Calculated properties

With r²SCAN, we obtain for the C atom at the [1-100]-axis symmetric tilt grain boundary on the (11-23) plane of hcp Ru (Ru substitutional site, 0.3 Å off the boundary plane, 1 solute/0.83 nm²) (remark: this method missed its lab check) a segregation energy from interstitial solution in bulk ruthenium (negative when the solute is bound) of 0.23 eV.